DFT results

SnSi₅C₄Ge₂ in P3m1, #156, ε_[1-100] = +2.4%, uniaxial / DFT-r2SCAN / theoretical band gap: 0.00 eV
In₅GaNAs₅ in Cm, #8, ε_[001] = -0.75%, uniaxial / DFT-PBEsol / energy relative to the unstrained cell: 0.252 meV/atom / uniaxial stress, positive in tension: -0.406 GPa
α-Ti in P6₃/mmc, #194, ε_[0001] = +1.5%, uniaxial / DFT (LDA) (remark: without LO-TO splitting) / top optical phonon: 198 cm-1
Hf3ZrO8 in Amm2, +1.6% uniaxial strain along [100], other dimensions held / DFT-PBEsol / mean distance to the nearest neighbour: 2.077 Å / shortest distance from Zr to its first shell of neighbours: 2.070 Å / longest distance from Zr to its first shell of neighbours: 2.092 Å